First-principles data

With DFT (PBEsol), we obtain for the yttrium titanium nitride Y<sub>5</sub>Ti<sub>3</sub>N<sub>8</sub> (#166) (lattice fixed to that of Y<sub>5</sub>Zr<sub>3</sub>N<sub>8</sub>) a density of states within about 0.4 eV of the Fermi level of 0.307 states/eV per atom. With HISS, we obtain for UPt2In (I4/mmm) (+3% biaxial strain in the (001) plane) a density of states within about 0.4 eV of the Fermi level of 0.455 states/eV per atom and a largest spin moment on one atom of 1.940 μB. Calculations on W<sub>3</sub>Ti<sub>2</sub>Si<sub>2</sub>C<sub>7</sub> (#160) with BEEF-vdW (remark: doubtful: the average over energy may be far from the value at the Fermi level itself, and can even change the other way) yield a density of states within about 0.4 eV of the Fermi level of 0.409 states/eV per atom. With r2SCAN+D3(BJ), we obtain for W3SnSe8 (P-6m2) a density of states within about 0.4 eV of the Fermi level of 0.170 states/eV per atom. With DFT (PBEsol), we obtain for intermetallic BaAgNiAl<sub>5</sub> (#12) (+1.5% uniaxial strain parallel to [010]) a density of states within about 0.4 eV of the Fermi level of 0.324 states/eV per atom, an energy relative to the unstrained cell of 1.411 meV/atom and a uniaxial stress, positive in tension of 1.611 GPa. Calculations on intermetallic NbMn<sub>8</sub>Ru<sub>3</sub> (#156) with r2SCAN meta-GGA yield a density of states within about 0.4 eV of the Fermi level of 1.072 states/eV per atom. With r2SCAN meta-GGA, we obtain for TiCo2 (I41/amd) (remark: doubtful) a density of states within about 0.4 eV of the Fermi level of 0.774 states/eV per atom, a spin polarisation near the Fermi level of -58.82 % and a largest spin moment on one atom of 1.117 μB. Calculations on VPt2S2Se4 (P3m1) (no spin) with DFT-LDA yield a density of states within about 0.4 eV of the Fermi level of 0.445 states/eV per atom.